transition-state theory on optB88-vdW//r2SCAN+rVV10 predicts that the reaction HfCp(OMe)3 → Hf(C5H5)(OMe)2* + OMe* (HfCp(OMe)3 = (cyclopentadienyl)trimethoxohafnium) at a full inhibitor layer of aniline (bound by aniline → C6H6N* + ½ H2; 5.4 per nm²), less one molecule per cell, on clean Cu(111) surface (1.48 nm² cell, gas at 10 Pa) (remark: not checked against measurements; a structure isn't fully relaxed; from a constrained structure, not a true saddle; the final products' energy is unknown; with estimated vibrations) has a base-10 logarithm of the per-site net rate in s⁻¹ at 150 °C, assuming no competing reactions of -26.0, a base-10 logarithm of the per-site net rate in s⁻¹ at 250 °C, assuming no competing reactions of -21.8 and a base-10 logarithm of the per-site net rate in s⁻¹ at 350 °C, assuming no competing reactions of -18.9.